When an adsorbed W monomer on Cu(100) stretched biaxially by 1.5% is calculated with r2SCAN+rVV10 (remark: this method missed its lab check on metal adatoms; functionals disagree on its spin), the adatom adsorption energy, E_ads = E(slab+atom) − E(slab) − E(atom) is -3.565 eV. We ran PBEsol on a Ru adatom on a pseudomorphic monolayer of Au on Ru(0001) (remark: the same calculation in r2SCAN+rVV10 missed its lab check on metal adatoms; the added element's arrangement is assumed) and found that its adatom adsorption energy, E_ads = E(slab+atom) − E(slab) − E(atom) is -3.161 eV. We ran RPBE on a single copper adatom on Mo(110) whose surface layer is a quarter Bi (remark: the same calculation in r2SCAN+rVV10 missed its lab check on metal adatoms; the added element's arrangement is assumed) and found that its adatom adsorption energy, E_ads = E(slab+atom) − E(slab) − E(atom) is -2.437 eV.